Computed values

At the LDA level, MgPb$_{4}$SeTe$_{4}$ (C2/m, monoclinic) shows a harmonic average of the effective mass of holes over crystal directions of 0.121 m_e.

At the SCAN+rVV10 level, K2ScCl5 (P4/mmm) (remark: doubtful) shows a harmonic average of the effective mass of holes over crystal directions of 1.372 m_e.

At the GGA-PBEsol level, KCd2InTe3Se (Cm, #8) shows a harmonic average of the effective mass of holes over crystal directions of 0.246 m_e, a G$_{Hill}$ of 9.26 GPa, an aggregate Young's modulus Y (VRH) of 24.01 GPa, a maximum zone-centre phonon frequency ω$_{max}$ of the modelled cell of 191.5 1/cm, a Poisson's ratio (Hill) of 0.296 and a polycrystalline longitudinal sound velocity of 2.491 km s⁻¹.

According to mBJ, Ag$_{2}$BeI$_{4}$ (I-42m, tetragonal) has a harmonic average of the effective mass of holes over crystal directions of 0.879 m_e.

According to GGA-PBEsol, S$_{5}$SnSr$_{4}$ (R-3m, rhombohedral) has a harmonic average of the effective mass of holes over crystal directions of 3.551 m_e, a G$_{Hill}$ of 33.09 GPa, an aggregate Young's modulus Y (VRH) of 82.61 GPa, a C$_{11}$ of 95.47 GPa and a C$_{12}$ of 28.48 GPa.

According to r²SCAN+D3(BJ), Rb3KH4 (Pm-3m) has a harmonic average of the effective mass of holes over crystal directions of 0.911 m_e.

According to r²SCAN, Ag2In2SeSTe2 (C2) has a harmonic average of the effective mass of holes over crystal directions of 0.224 m_e, a maximum zone-centre phonon frequency ω$_{max}$ of the modelled cell of 286.2 1/cm and a ΔH$_{mix}$ relative to AgInSeTe (I212121) and AgInSTe (I212121) of -0.616 meV per atom.

According to GGA-PBEsol, O$_{8}$PbSiSn$_{2}$ (Imm2, orthorhombic) has a harmonic average of the effective mass of holes over crystal directions of 1.465 m_e, a G$_{Hill}$ of 68.19 GPa, an aggregate Young's modulus Y (VRH) of 182.4 GPa, a Poisson's ratio (Hill) of 0.337 and a polycrystalline longitudinal sound velocity of 6.199 km s⁻¹.

At the GGA-PBEsol level, CaNNbO$_{2}$ (P4mm, tetragonal) shows a harmonic average of the effective mass of holes over crystal directions of 0.615 m_e, a G$_{Hill}$ of 46.17 GPa, an aggregate Young's modulus Y (VRH) of 120.4 GPa, a C$_{11}$ of 252.3 GPa and a C$_{12}$ of 62.42 GPa.

At the mBEEF level, Br$_{2}$Cs$_{2}$ORb$_{2}$ (I4/mmm, tetragonal) (remark: doubtful) shows a harmonic average of the effective mass of holes over crystal directions of 1.553 m_e.

According to r²SCAN, AlLuO$_{6}$Sc$_{2}$ (R-3, rhombohedral) (remark: doubtful) has a harmonic average of the effective mass of holes over crystal directions of 1.350 m_e.

According to LAK, RbRhTe$_{2}$ (P-3m1, trigonal) has a harmonic average of the effective mass of holes over crystal directions of 0.591 m_e.

At the GGA-PBEsol level, Si2Se3O (C2) shows a harmonic average of the effective mass of holes over crystal directions of 0.947 m_e, a G$_{Hill}$ of 19.92 GPa, an aggregate Young's modulus Y (VRH) of 47.34 GPa, a maximum zone-centre phonon frequency ω$_{max}$ of the modelled cell of 908.8 1/cm, a Poisson's ratio (Hill) of 0.189 and a polycrystalline longitudinal sound velocity of 3.748 km s⁻¹.

According to rVV10, OPb$_{2}$S (Pmc2$_{1}$, orthorhombic) has a harmonic average of the effective mass of holes over crystal directions of 0.477 m_e and a maximum zone-centre phonon frequency ω$_{max}$ of the modelled cell of 390.2 1/cm.

According to PBEsol+D3, Ba$_{2}$I$_{6}$NaTl (R3, rhombohedral) (remark: doubtful) has a harmonic average of the effective mass of holes over crystal directions of 3.561 m_e.

At the r²SCAN+rVV10 level, B$_{2}$GeO$_{6}$Zn (R-3, rhombohedral) (remark: doubtful) shows a harmonic average of the effective mass of holes over crystal directions of 1.922 m_e.

At the GGA-PBEsol level, GaInN$_{5}$Y$_{3}$ (Imm2, orthorhombic) shows a harmonic average of the effective mass of holes over crystal directions of 0.434 m_e.

At the r²SCAN+rVV10 level, ordered Mg$_{0.4}$Cd$_{0.6}$Se$_{0.2}$Te$_{0.8}$ (R3m, rhombohedral) shows a harmonic average of the effective mass of holes over crystal directions of 0.331 m_e.

According to r²SCAN-L, ordered Mg$_{0.5}$Hg$_{0.5}$S (I-42d, tetragonal) has a harmonic average of the effective mass of holes over crystal directions of 0.586 m_e.

According to OFR2, Cl$_{4}$GaIn$_{2}$Na (P2/m, monoclinic) has a harmonic average of the effective mass of holes over crystal directions of 0.312 m_e.

At the r²SCAN level, O$_{8}$PbRb$_{2}$Se$_{2}$ (R-3m, rhombohedral) shows a harmonic average of the effective mass of holes over crystal directions of 2.787 m_e.

According to AM05, tetragonal BaO2 (I4/mmm) has a harmonic average of the effective mass of holes over crystal directions of 3.123 m_e.

According to r²SCAN+D3(BJ)-ATM, F$_{6}$ScY (Fm-3m, cubic) (remark: doubtful) has a harmonic average of the effective mass of holes over crystal directions of 3.998 m_e.

At the r²SCAN+D3(BJ) level, Br$_{2}$HY (P6$_{3}$/mmc, hexagonal) shows a harmonic average of the effective mass of holes over crystal directions of 1.743 m_e, a G$_{Hill}$ of 17.86 GPa, an aggregate Young's modulus Y (VRH) of 44.36 GPa, a C$_{11}$ of 102.2 GPa and a C$_{12}$ of 24.56 GPa.